According to DFT-HSE06, BaSr2MgSi2O8 (space group P-3m1, trigonal) has an n-type Fermi surface complexity factor Nv*K* from HSE06 of 1, a minimum eigenvalue of the electron effective mass tensor at the HSE06 level of 0.39 m0, a HSE06 conduction-band effective mass in the heavy-mass direction of 0.49 m0, a minimum vertical separation between the two lowest conduction bands near the CBM (HSE06) of 0.60 eV, an assured electron complexity factor (HSE06) of 1 and an assured HSE06 electron DOS effective mass of 0.41 m0.
At the r²SCANh level, Mg16Sn8Ge8P31N (space group P1, triclinic) shows a computed bandgap of 2.05 eV.